Simulation summary

The reaction aniline → NHPh* + H* (by N-H scission) on bare Ru(0001) (1.01 nm² cell) was studied in RPBE//r2SCAN+rVV10 (remark: not checked against measurements), where its reaction energy (from the separated reactants to the adsorbed products, with the surface annealed) equals -0.82 eV.